Simulation summary

| formula | symmetry | system | method | remark | acceptor ionization energy [eV] | distance of the deepest charge transition level from the closer band edge [eV] |
|---|---|---|---|---|---|---|
| Mg2Cd3Se5 | I-4m2 | Cu on Mg's site | r2SCAN+rVV10, against HSE06's band edges | - | 1.48 | 0.77 |
| CuAu-ordered GaInSb2 | - | silicon on the antimony site | a hydrogen-like model (on r2SCAN+rVV10's band mass) | a hydrogen-like estimate | 0.02 | 0.02 |